First-principles data

the Σ5 (310)[001] symmetric tilt grain boundary in diamond-cubic C was studied in PBEsol (remark: not checked against measurements), where its work of separation equals 9.28 J/m². Within harmonic transition-state theory on r²SCAN+rVV10//rev-vdW-DF2, the reaction Ru(CH2CHCHCH2)(PhEt)* + O* → Ru(CH2CHCHCH2)* + cyclo[C(CH2CH3)CH(O)CHCHCHCH]* on Ru(10-11) (PhEt: ethylbenzene) (remark: the same calculation in rev-vdW-DF2 missed its lab check on barriers; a lower path, on which other bonds change too, may exist; further bonds break past the saddle) is found to have a log10 of the forward rate constant in s⁻¹ (200 °C, per site at unit coverages) of -28.4, a log10 of the forward rate constant in s⁻¹ (300 °C, per site at unit coverages) of -20.9, a log10 of the forward rate constant in s⁻¹ (400 °C, per site at unit coverages) of -15.6 and a log10 of the backward rate constant in s⁻¹ (300 °C, per site at unit coverages) of -12.1. Within ωB97M-V/SMD//B3LYP-D4, the second transition state in the aqueous oxidation of the Si-Si bond of Si(SiH3)(CH3)(OH)-SiH3 (a cluster model of silicon with carbon) by HO2⁻ (3 further explicit waters, etchant at 1 mol/L, multistep oxidation; at this point: Si-O forms, Si-Si breaks, O-O breaks and H transfer) is found to have a Si-Si Wiberg bond order (bond to the leaving group) of 0.67, an intrinsic atomic orbital charge on the central Si of 1.13 e and an intrinsic atomic orbital charge on the leaving Si of 0.22 e. the reaction AlH(CH3CH(CH3)O)* → AlH* + CH3CH(CH3)O* on Al-terminated γ-TiAl(110) was studied in RPBE//rev-vdW-DF2, where its activation barrier from the adsorbed reactant equals 0.67 eV. Within RPBE at r²SCAN's lattice, the Al_Ga–Oᵢ complex in InGaZnO₄ (IGZO) [No. 10] (Ga and Zn arranged in rows, defect of C1 symmetry in the +2 charge state) is found to have a mean distance from O to 2 O neighbours (for the defect's O) of 1.476 Å and a mean distance from Al to 3 O neighbours (for the defect's Al) of 1.791 Å. Within r²SCAN+rVV10//rev-vdW-DF2, CH₂CHCH(a) → CH₂CHC(a) + H(a) on the Ir(111) facet (remark: not checked against measurements) is found to have a reaction energy (each species adsorbed separately) of -0.25 eV. The band of the skeletal bend at Mo bonded to Cl, two O and Si (mixed with the Mo-Cl stretch of Cl bonded to Mo; one mode per cell) at the reacting site after the step Si-H* + MoO2Cl2 → Si-MoO2Cl* + HCl on 4H-SiC(0001), with one H on each top Si atom (1.0 nm² cell) was studied in r²SCAN+rVV10 (remark: the product may have lower forms), where its share of the named motion in the band equals 79 %. The B_Si–O_N complex in beta-silicon nitride (charge -1, spin 1/2, on the N site with 3 Si at a mean 1.74 Å, about C1 symmetry, nucleus: Si with 4 N at 1.70 to 1.76 Å, 3.1 Å from the atom with the most spin) was studied in DD-PBE0 on HSE06 geometries (remark: this charge is never the stable one), where its net spin on the atom (in its Voronoi cell) equals 0.031 electrons. Within r²SCAN + spin-orbit coupling, intermetallic LuNiGa₂ [No. 63] (DFT-r2SCAN optimised structure, a_0 < c_0 < b_0) is found to have a mean Fermi velocity of 5.95 ×10⁵ m/s. H₃PO₄-mediated Si–N bond scission in aqueous solution at a Si(OH)-NH vertex of the Si₄(NH)₆ cage (silicon nitride cluster model, H on the other vertices) (plus 3 explicit H2O, etchant conc. 1 M, proceeding associatively) was studied in LC-ωPBE-D3(BJ)/SMD//B3LYP-D4 (remark: this method missed its lab check; ωB97M-V's Si-N barriers are far below those from measured etch rates), where its Gibbs energy barrier at 25 °C (largest rise from the reactants or any minimum reached first) equals 17.9 kJ/mol and its log10 of the Eyring rate per bond in s⁻¹ (25 °C, 1 mol/L of etchant) equals 9.7. Within r²SCAN+rVV10, the reaction H2(g) + CH3* → H* + CH4(g) (exchange with a surface group; the molecule's H atom bonds to the surface group's C atom, and the rest of the molecule stays on the surface) at a surface Ga atom on otherwise clean GaP(001) with the (2×4) mixed-dimer reconstruction (with an H-terminated P neighbour, 2.36 nm² supercell) (remark: not checked against measurements) is found to have an activation barrier (from the adsorbed state) of 1.73 eV, a transition-state energy (relative to the separated reactants) of 1.68 eV, a reverse barrier (from the adsorbed products) of 2.19 eV and an overall barrier (largest rise from any state to a later one, desorption included) of 1.73 eV. the gas-phase DEA reaction e⁻ + AsF → As + F⁻ was studied in ωB97M-V//ωB97X-D3(BJ) (remark: not checked against measurements), where its thermochemical threshold energy at 0 K equals 0.90 eV. a wurtzite AlN(0001) film sandwiched between O-terminated IrO₂(101) electrodes under short-circuit conditions (monodomain film of 8 cation layers, rutile IrO₂ electrodes strained to the film lattice) was studied in TASK on r²SCAN+rVV10 geometries (remark: not checked against measurements; an electrode reconstructed; an interface reacted), where its out-of-plane electric field in the film (negative if it opposes the polarization) equals -2.4 MV/cm. Sn₄P₃ (tetratin triphosphide) [No. 166] (relaxed using the r2SCAN functional) was studied in HSE06, where its mean Fermi velocity equals 9.69 ×10⁵ m/s. Within LAK with a full core hole on r²SCAN geometries, an O atom (neighbours In at 2.07 Å (which has 6 O), In at 2.09 Å (6 O), In at 2.11 Å (6 O)) in amorphous In-Ga-Zn oxide (In:Ga:Zn = 2:1:1) (defect-free, quenched sample 3, 1 eV broadening, energy scale calibrated to ZnO's measured peak) (remark: not checked against measurements; a learned potential made the glass) is found to have a peak cross-section of the O K-edge absorption (1st of 2 peaks) of 0.92 Mb and a peak cross-section of the O K-edge absorption (2nd of 2 peaks) of 0.76 Mb. A surface Mo atom (bonded to 10 Mo, and to Cl and Si of the adsorbate; 0.1 Å above the adsorbate-free surface's top heavy atom; one of 5 alike) beside reacted Si2Cl6 (split into 2 × ClSi (on Mo) and 4 × Cl (on Mo)) on Mo(110) (clean surface) (θ = 0.89 nm⁻²) was studied in r²SCAN+rVV10 (remark: other products may be lower), where its shortest bond length Mo-Mo equals 2.65 Å, its longest bond length Mo-Mo equals 3.23 Å, its bond length Mo-Cl (to the adsorbate) equals 2.54 Å and its bond length Mo-Si (to the adsorbate) equals 2.81 Å. Within r²SCAN, Pca21-phase Hf₀.₅Zr₀.₅O₂ doped with 6.25% La and 3.12% Si (cation-site basis) and containing 1.56% compensating O vacancies (O-site basis) (unstressed, one Zr₁₅Hf₁₄La₂SiO₆₃ special quasi-random structure, single-domain, long axis labelled 1, positive 3 along the polarization relative to the fluorite parent phase) (remark: not checked against measurements) is found to have a piezoelectric constant d33 of -1.3 pm/V, a piezoelectric constant d31 of -2.5 pm/V, a piezoelectric constant d32 of -2.6 pm/V, a piezoelectric constant d15 of 0.2 pm/V, a piezoelectric constant d24 of 10.3 pm/V and a piezoelectric constant d33,f of a clamped film (along c) of -3.08 pm/V. an Mo atom occupying an Ti site in amorphous TiB₂ (averaged over sites) was studied in r²SCAN (remark: not checked against measurements; a learned potential made the glass; sites were chosen for an easy hop of the host's atom), where its barrier to hop into a neighbouring Ti vacancy equals 2.45 eV. P substituting for N at the I1 intrinsic stacking fault on (0001) in GaN (gallium nitride) [No. 186] (defect charge of 0) was studied in r²SCAN, where its Bader charge of P (on the site nearest the fault plane) equals -1.10 e, its distance from P to its nearest atom (on the site nearest the fault plane) equals 2.2 Å, its Bader charge of P (far from the fault) equals -1.11 e, its distance from P to its nearest atom (far from the fault) equals 2.199 Å and its relaxation volume (far from the fault) equals 14.4 Å³. Substitutional Al on the Cu sublattice paired with a single Cu vacancy in intermetallic Cu₂Al₃ [No. 164] was studied in r²SCAN (remark: not checked against measurements; a lower path may exist), where its migration volume (in the basal plane) equals 4.2 Å³, its Vineyard attempt frequency (in the basal plane) equals 5.2 THz and its magnitude of the saddle's imaginary frequency (in the basal plane) equals 1.9 THz. Within ωB97X-D3(BJ), gaseous AlMePh⁺ (singlet, cation of: methyl(phenyl)aluminium) is found to have a zero-point energy of 3.471 eV. Within ωB97M-V/C-PCM//B3LYP-D4, the oxidative attack of HO₂⁻ on the Si–Si bond of the Si(OH)₃–SiH₃ cluster model of Si in water (stepwise oxidation mechanism, 4 additional explicit waters, etchant concentration 1 mol/L) (remark: this method missed its lab check) is found to have a Gibbs energy barrier at 25 °C (largest rise from the reactants or any minimum reached first) of 45.6 kJ/mol and a log10 of the Eyring rate per bond in s⁻¹ (25 °C, 1 mol/L of etchant) of 4.8. Within r²SCAN, the F_O–V_O complex in α-quartz silica (defect charge of -1) (remark: such values missed their lab check; the frozen core may make Si's shifts 10 to 20% too large) is found to have an initial-state Si 2p binding-energy shift from the perfect crystal (one atom 1.4 Å from the defect's centre) of -1.47 eV, an initial-state Si 2p binding-energy shift from the perfect crystal (one atom 1.7 Å from the defect's centre) of -1.58 eV, an initial-state Si 2p binding-energy shift from the perfect crystal (one atom 2.9 Å from the defect's centre) of -0.92 eV, an initial-state Si 2p binding-energy shift from the perfect crystal (one atom 3.8 Å from the defect's centre, the lower in value of 2 sorts there) of -1.13 eV and an initial-state Si 2p binding-energy shift from the perfect crystal (one atom 3.8 Å from the defect's centre, the higher in value of 2 sorts there) of -0.84 eV. The reaction WF6 → WF5* + F* at a full inhibitor layer of butanethiol (bound by BuSH → C4H9S* + ½ H2; 5.6 per nm²) on bare (100) face of TiN (10 Pa gas pressure, 1.78 nm² cell) was studied in transition-state theory on r²SCAN+rVV10 (remark: not checked against measurements; an unconfirmed saddle; other bonds change too; the inhibitors move aside, over an unknown barrier; the reference layer relaxed to a lower form; with estimated vibrations), where its log10 of the reverse rate constant in s⁻¹ (400 °C) equals 1.0.